Within DFT-PBEsol, AlGaN2 (C2/m, monoclinic) (remark: doubtful) is found to have a m_e* of 0.14 m0.
MoN4Na2Si (I-4, tetragonal) was studied in DFT-PBEsol, where its m_e* equals 1.51 m0.
Within HLE16, Al3GaGe4Se4 (R-3m) is found to have a m_e* of 0.22 m0.
Within DFT-r2SCAN, Cd2AlIn3S8 (R-3m) is found to have a m_e* of 0.16 m0.